{"formula": "Li₄CuInSn₂", "sg": "R3̄m", "xc": "PBE+D3(BJ)", "near-Fermi-level density of states (DOS, window half-width ≈ 0.2 eV) [states/eV per atom]": 0.311}
{"formula": "TiTaRu2", "sg": "P2/m", "xc": "DFT-PBE", "near-Fermi-level density of states (DOS, window half-width ≈ 0.2 eV) [states/eV per atom]": 0.882, "avg. Fermi velocity vF [10⁵ m/s]": 4.711}